First-principles data

Within r2SCAN molecular dynamics, the recoil ejection of H from the surface of (110) surface of molybdenum, initially bare, with 21.5 hydrogen atoms added per square nanometer (PKA: outermost H with 2 H–Mo bonds to the surface, E_PKA = 2.728 eV, direction: outward normal, cell: 0.84 nm², temperature: 0 K, one trajectory) is found to have an instantaneous restoring force experienced by H at time 2.45 fs of 1.94 eV/Å, an instantaneous restoring force experienced by H at time 5.54 fs of 1.92 eV/Å, an instantaneous restoring force experienced by H at time 10.3 fs of 0.65 eV/Å, an instantaneous restoring force experienced by H at time 17.54 fs of 0.20 eV/Å and an instantaneous restoring force experienced by H at time 25.28 fs of 0.08 eV/Å.